Computed values

Calculations on BeMg3S4 (I-42m) with r2SCAN+rVV10 yield a theoretical band gap of 3.9 eV.
Calculations on CdIn2Te4 (I4/m) with DFT (LDA) yield a lowest optical phonon at the zone centre (negative if imaginary) of 40.26 cm⁻¹.
Calculations on BaPdP (P63/mmc) with DFT-PBEsol (remark: without LO-TO splitting) yield a highest zone-center phonon of 283 cm-1.
With SCAN+rVV10, we obtain for Si3Ge2Sn (P3m1) a formation energy of 0.1 eV/atom.
Calculations on ordered Hg0.25Zn0.75S0.5Se0.5 (Pm) with DD-PBE0+SOC yield a theoretical smallest direct gap of 1.750 eV.
With SG4, we obtain for B5N3PAs (Imm2) an elastic Debye temperature of 1161 K.
With PBEsol+DMFT, we obtain for Cr3Si-type Nb3Si a largest lasting moment of a d shell in the paramagnet of 0.171 μB, a largest instantaneous moment of a d shell of 1.727 μB and a mass enhancement of the quasiparticles of 1.116.
Calculations on ZrPd2P2 (P-3m1) with HSEsol yield a lowest optical phonon at the zone centre (negative if imaginary) of 131.7 cm⁻¹.
Calculations on InAl5AsSb5 (P3m1) (+3% biaxial strain in the (11-20) plane, other dimensions held) with DFT-HSE06 (remark: without LO-TO splitting) yield a highest zone-center phonon of 337 cm-1.
With r2SCAN+D4, we obtain for ordered Cd0.6Hg0.4S0.8Te0.2 (Imm2) (at 2 GPa) a theoretical band gap of 0.4 eV.
Calculations on GeSi7 (R3) with DFT-PBEsol yield a volume of 18 Å³/atom.
With DFT-HSE06, we obtain for Ni2AuIn (P4/mmm) (remark: doubtful) a density of states within about 0.2 eV of the Fermi level of 0.191 states/eV per atom and a mean Fermi velocity of 6.257 10⁵ m/s.